* amorphous In-Ga-Zn oxide (In:Ga:Zn = 1:3:2), O atom (bonded to 3 Ga at 1.84 to 1.96 Å), defect-free, quenched sample 8: r2SCAN with semicore states (remark: such values missed their lab check; a learned potential made the glass) ¹⁷O quadrupole coupling constant (C_Q) 4.10 MHz
* amorphous Ga2O3, O atom (bonded to 3 Ga at 1.85 to 2.03 Å), defect-free, quenched sample 6: LAK on r2SCAN geometries (remark: such values missed their lab check; a learned potential made the glass) ¹⁷O quadrupole coupling constant (C_Q) 3.55 MHz
* amorphous Ga-Zn-O with Ga:Zn = 5:1, O atom (bonded to 3 Ga; 3.24 Å from the defect) at interstitial H (charge -1; as a hydroxyl; nearest metals Ga at 2.4 Å, Ga at 2.5 Å, Ga at 2.5 Å, Ga at 2.7 Å and Ga at 2.9 Å): DFT-r2SCAN (remark: such values missed their lab check; a learned potential made the glass; metals trap two of the electrons; includes a lasting rearrangement of the glass) ¹⁷O quadrupole coupling constant (C_Q) 4.05 MHz, electric field gradient asymmetry parameter 0.42
* amorphous In-Zn-O with In:Zn = 2:1, O atom (bonded to 4 In; to 4 In and 1 Zn without the defect; 3.13 Å from the defect) at interstitial H (charge -1; as H on metal; nearest metals In at 1.8 Å, Zn at 2.2 Å, Zn at 2.5 Å, In at 2.7 Å and In at 3.0 Å): LAK on r2SCAN geometries (remark: such values missed their lab check; a learned potential made the glass; usually not the lowest form at this charge; includes a lasting rearrangement of the glass; the sign means little, as η is near 1) ¹⁷O quadrupole coupling constant (C_Q) 1.55 MHz
* amorphous indium gallium zinc oxide with an atomic ratio of In:Ga:Zn = 5:1:3, O atom (bonded to 1 In, 1 Ga and 2 Zn; to 1 Ga and 2 Zn without the defect; 2.74 Å from the defect) at an O vacancy holding one H (charge -1; as H on metal; the missing O was bonded to 2 In and 2 Zn; nearest metals In at 1.6 Å, In at 2.0 Å, Zn at 2.1 Å, Zn at 3.2 Å and Zn at 3.5 Å): LAK on r2SCAN geometries (remark: such values missed their lab check; a learned potential made the glass; metals trap two of the electrons, and in HSE06 such forms are almost never as stable as charge +1) ¹⁷O quadrupole coupling constant (C_Q) 3.36 MHz
* amorphous Ga-Zn-O with Ga:Zn = 2:1, O atom (bonded to 3 Ga; 2.43 Å from the defect) at an O vacancy holding two H (charge +2; as one H on metal and a hydroxyl; the missing O was bonded to 2 Ga and 2 Zn; nearest metals Ga at 1.9 Å, Zn at 1.9 Å, Ga at 2.4 Å, Zn at 2.5 Å and Zn at 3.3 Å): LAK on r2SCAN geometries (remark: such values missed their lab check; a learned potential made the glass) ¹⁷O quadrupole coupling constant (C_Q) 4.38 MHz
* amorphous In-Zn-O with In:Zn = 5:1, O atom (bonded to 4 In; 2.96 Å from the defect) at an O vacancy (charge 0; the missing O was bonded to 3 In and 1 Zn; nearest metals In at 2.0 Å, In at 2.2 Å, In at 2.5 Å, Zn at 3.3 Å and In at 3.5 Å): HSE06 on r2SCAN geometries (remark: such values missed their lab check; a learned potential made the glass; it may ionize in a larger cell) ¹⁷O quadrupole coupling constant (C_Q) -2.46 MHz
* a-InGaZnO4 (cooling rate 3 K/ps), O atom (bonded to 1 In and 2 Ga; 2.68 Å from the defect) at interstitial H (charge +1; as a hydroxyl; nearest metals Ga at 2.2 Å, Zn at 2.4 Å, Zn at 2.4 Å, Zn at 2.5 Å and In at 2.7 Å): DFT-r2SCAN (remark: such values missed their lab check; a learned potential made the glass) ¹⁷O quadrupole coupling constant (C_Q) 5.71 MHz, electric field gradient asymmetry parameter 0.18